Simulation summary

Within transition-state theory on optB88-vdW//r²SCAN+rVV10, the reaction Zr(NMe2)4 → C8H23N4Zr* + H* (by C-H scission, with the H going to the surface's N; Zr(NMe2)4 = tetrakis(dimethylamido)zirconium) on TiN (100), bare (at a gas pressure of 10 Pa, in a 1.16 nm² simulation cell) (remark: r2SCAN+rVV10 missed its lab check on sticking probabilities; the product can fall back, so it assumes a further step that takes 1 s; with estimated vibrations) is found to have a log10 of the net rate per site in s⁻¹, ignoring competing reactions (150 °C) of -15.2, a log10 of the net rate per site in s⁻¹, ignoring competing reactions (250 °C) of -12.6, a log10 of the net rate per site in s⁻¹, ignoring competing reactions (350 °C) of -10.8 and a log10 of the net rate per site in s⁻¹, ignoring competing reactions (450 °C) of -9.7.
Within HSE06, a Si dangling bond with two Si back bonds and one O back bond near the Si(001)/HfO$_{2}$ interface after Cl addition (depth 0.6 Å in the Si, lower (001) face against HfO$_{2}$, interface 2) (remark: one site in one model; the site was built around H, so may be tight; a lower structure may be missing; not checked against measurements) is found to have a binding energy (positive if bound) relative to a free Cl atom (charge 0 before and after) of 4.06 eV, a binding energy (positive if bound) relative to a free Cl atom (Fermi level at the VBM of Si) of 3.74 eV, a binding energy (positive if bound) relative to a free Cl atom (Fermi level at mid-gap of Si) of 4.06 eV and a binding energy (positive if bound) relative to a free Cl atom (Fermi level at the CBM of Si) of 3.93 eV.